Simulation summary

## α-cristobalite SiO2(101) with 4.9 single silanols per nm², band of the antisymmetric Hf-N stretch of N bonded to two C and Hf (mixed with the rock of CH3 bonded to N; symmetric N-C stretch of CH3 bonded to N; one mode per cell) at the reacting site after the step O-H* + HfCp(NMe2)3 → O-Hf(NMe2)3* + CpH, 1.6 nm² cell
r2SCAN+rVV10 results
remark: not checked against measurements; the product may have lower forms
IIR per cell (E ⊥ surface): 0.8 km/mol

## clean Mo(110) surface, band of the skeletal bend at O bonded to C and two Mo (mixed with the Mo-O stretch of O bonded to C and two Mo; one mode per cell) at the reacting site after the step OMe* → H2C=O* + H* (earlier: OMe is adsorbed alone), 1.1 nm² per periodic cell
r2SCAN+rVV10 results
remark: not checked against measurements; the product may have lower forms
IIR per cell (E ⊥ surface): 0.8 km/mol

## hydroxylated (-111) surface of monoclinic HfO2 with 2.3 terminal OH/nm² and 2.3 bridging OH/nm², band of the antisymmetric deformation of CH3 bonded to C (4 modes per cell) at the reacting site after the step O-H* + AlEt3 → O-AlEt2* + C2H6, 1.3 nm² per periodic cell
DFT-PBEsol results
remark: not checked against measurements; the product may have lower forms
IIR per cell (E ⊥ surface): 6.2 km/mol

## β-Si3N4(0001) with 6.0 NH2 and 6.0 NH per nm², band of the symmetric N-H stretch of hydrogen-bonded NH2 bonded to Hf and Si (one mode per cell) at the reacting site before the step N-HfCl3* + N2H4 → N-HfCl2(NHNH2)* + HCl (earlier: HfCl4 binds at N-H and loses Cl as HCl), 1.5 nm² cell
DFT-PBEsol results
remark: not checked against measurements; rough, from few k-points
sum of the two in-plane components of the infrared intensity per cell: 170 km/mol

## otherwise H-saturated Si(110) surface, band of the Ge-Si stretch of SiH bonded to two Cl and Ge (one mode per cell) at the reacting site after the step SiHCl3(g) → SiHCl2* + Cl* (at two bonded surface atoms (bare Ge and bare Ge)), 1.3 nm² per periodic cell
r2SCAN+rVV10 results
remark: not checked against measurements; the product may have lower forms
IIR per cell (E ⊥ surface): 0.0 km/mol

## amorphous InGaZnO4 surface model (OH coverage = 6.9 nm⁻²), band of the bend of OH bonded to two Zn (the lower in wavenumber of 2 such; one mode per cell) at the reacting site after the step O-H* + SiH3(NiPr2) → O-SiH3* + HNiPr2, 1.2 nm² per periodic cell
DFT-PBEsol results
remark: not checked against measurements; one small patch, and a learned potential made the glass; the product may have lower forms; less sure, as it couples to atoms that were held
IIR per cell (E ⊥ surface): 3.7 km/mol